Computed values

CoPt in Pm$\bar{3}$m; WC; net magnetization: 1.12 μB per atom; vs lab value: CoPt (tetragonal, P4/mmm): saturation moment per atom = 1.18 μB (low temperature)
NdS in Fm$\bar{3}$m; PBEsol+U; net magnetization: 1.62 μB per atom
Al$_{2}$CoNi in P2/m, -1.5% biaxial strain in the (010) plane; WC; net magnetization: 0.13 μB per atom
Mn in Im$\bar{3}$m, at 6 GPa; PBEsol (remark: doubtful); net magnetization: 0.60 μB per atom